First-principles data

free-standing (101) slab of tetragonal (P42/nmc) ZrO$_{2}$ with 6 cation layers, indexed on a 3.6 × 3.6 × 5.2 Å cell, bare, doped with 1 N for O and 1 F for O per 45 Å² cell, dopants in the middle layers | r2SCAN+rVV10 (remark: not checked against measurements) | shortest distance from N to F: 4.32 Å | mean change in the bond vectors far from the dopants: 0.07 Å